1. La2CoNiO6 (space group R-3), +1.2% shear strain between [11-20] and [1-100]: HISS magnetic moment 0.30 μ_B/atom
2. AuGdSTe (space group R-3m): r2SCAN+D3(BJ) magnetic moment 1.75 μ_B/atom
3. B2Fe2Ga (space group Cmmm): rMS-RPBEl magnetic moment 0.59 μ_B/atom
4. Cr2InB (space group P63/mmc): HSE06 hybrid DFT magnetic moment 1.20 μ_B/atom